compound & space group & case & method & remark & result \\
\hline
amorphous Ga2O3 & - & O atom (bonded to 3 Ga at 1.84 to 2.18 Å), defect-free, quenched sample 8 & r²SCAN & such values missed their lab check; a learned potential made the glass & ¹⁷O quadrupole coupling constant (C_Q) 5.51 MHz; EFG asymmetry parameter η 0.31 \\
4H-SiC & P63mc & H_i-Ge_Si, at the k site of Si, total magnetic moment 1 μ_B for q = 0 and 0 μ_B for q = -1 & DD-r2SCAN & one charge is never the lowest (negative U); the pair isn't bound at some charges; such values missed their lab check & vertical emission energy for radiative capture of an electron by the defect in charge state 0 1.45 eV; optical ionization energy (vertical) for electron detrapping from charge -1 2.81 eV; vertical optical emission energy, defect to valence band, charge -1 before capture 0.69 eV; vertical excitation energy from the VBM to the defect level, initial charge state 0 2.06 eV \\
Si diffusion along the Σ11 (332)[1-10] symmetric tilt grain boundary in fcc Al & - & - & GGA-PBEsol & the same calculation in r2SCAN missed its lab check & Arrhenius activation energy for diffusion along [1-10], including any point-defect formation term 0.60 eV; Arrhenius activation energy for diffusion along [11-3], including any point-defect formation term 1.15 eV; change in diffusion activation energy from bulk to boundary (direction of lowest activation energy) -0.67 eV; activation energy in the easiest direction minus the bulk value, plus the segregation energy -0.92 eV \\
near-surface diffusion of atomic O into the W(110) slab & - & 5.3 O/nm² (3/cell), weakest-bound adatom, surface → subsurface (≤ 2.15 Å deep), most stable site of each, rest on the surface & r2SCAN+rVV10 on rescaled rev-vdW-DF2 geometries & not checked against measurements; the saddle leads to a state with another adatom moved & energy barrier for the entire pathway, neglecting zero-point vibrational energy 4.40 eV \\
(100) germanium with a 2×1 dimer reconstruction and every dimer atom singly Br-terminated & - & etch step (*Ge)2(*GeBr)GeBr + H2O(g) → (*Ge)2(*GeBr)Ge(OH) + HBr(g) (H2O replacing Br), supercell cross-section 1.28 nm² & r2SCAN+rVV10 & - & μ⊥(TS) − μ⊥(initial surface) per cell, positive toward the vacuum -0.12 e Å; partial atomic charge (Hirshfeld) of the reacting Ge in the transition structure 0.18 e; partial atomic charge (Hirshfeld) of the reacting Br in the transition structure -0.22 e; partial atomic charge (Hirshfeld) of the reacting O in the transition structure -0.20 e; partial atomic charge (Hirshfeld) of the reacting H in the transition structure 0.06 e; change in perpendicular dipole moment per cell from the starting surface to the end of the step (positive towards the vacuum, any evolved gas removed) 0.02 e Å \\
pristine rutile GeO2(110) after substitution of 2 Br for each of 3.7 O/nm² & - & removal of one surface atom as GeBr4(g), 1.07 nm^2 surface supercell & rev-vdW-DF2//r2SCAN+rVV10 & not checked against measurements; a rebuilt layer, which a real surface needn't reach; an upper bound; sensitive to the slab's thickness; this coverage is unstable against its neighbours, or a lower structure was missed & lowest removal energy found among the sites, with any ligands supplied by the surface 0.74 eV \\
aqueous [Mn(C2H3O2)(OH)(H2O)4] complex & - & distorted octahedral, sextet, ligand bound by 1 carboxyl O; ligand, in any protonation state: acetate & B3LYP-D4/C-PCM with no outer waters & - & highest harmonic vibrational frequency 3836 cm^-1 \\
antipolar orthorhombic (Pbca) ZrO2 with Sr on 6.25% of the cation sites and compensating vacancies on 3.12% of the O sites & - & clamped to the polar phase's (001) plane at 0% biaxial strain, in its own lowest orientation, one quasi-random Zr30Sr2O62 cell & GGA-PBEsol & not checked against measurements & shortest pseudocubic lattice parameter 5.056 Å; second-longest pseudocubic lattice parameter 5.137 Å; longest cell edge in the pseudocubic setting 5.279 Å \\